Computed values

Al<sub>2</sub>Ga<sub>2</sub>N<sub>3</sub>P in Cm, no. 8
functional: HSE06
cell volume per atom: 12.9 Å³/atom

Al<sub>3</sub>Ir<sub>2</sub>Rh in Cmmm, no. 65, (001) biaxial strain, ε = +1%
functional: HSE06
cell volume per atom: 13.4 Å³/atom